First-principles data

DFT (r2SCAN) predicts that In on Si's site at the 30° Shockley partial in Si (Fd-3m) (Burgers vector 1/6⟨112⟩, line along ⟨110⟩, glide plane (111), core structure: glide set, with its core atoms paired along the line, one defect per 15.4 Å of line) (remark: not checked against measurements) has a (0/-1) transition level above the bulk valence band maximum for the defect at the dislocation core of 0.22 eV and an ε(0/-1) − E_VBM in the bulk of 0.07 eV.
DFT (r2SCAN) gives a missing arsenic atom at the gallium-terminated core of the 90° Shockley partial in GaAs (F4̄3m) (Burgers vector 1/6⟨112⟩, line along ⟨110⟩, glide plane (111), core structure: glide set, with the double-period reconstruction, one defect per 16.0 Å of line) (remark: not checked against measurements; includes the potential of a charged line, which depends on the cell) a (+1/0) transition level above the bulk valence band maximum for the defect at the dislocation core of 0.73 eV and a (0/-1) transition level above the bulk valence band maximum for the defect at the dislocation core of 0.77 eV.
DFT (r2SCAN) gives aluminum on the silicon sublattice at the Si core of a basal 90° Shockley partial in SiC (P6₃mc) (4H polytype, Burgers vector 1/3⟨1-100⟩, line along ⟨11-20⟩, glide plane (0001), core structure: glide set, with the double-period reconstruction, one defect per 12.3 Å of line) (remark: not checked against measurements) a (+1/-1) transition level above the bulk valence band maximum for the defect at the dislocation core of 0.84 eV.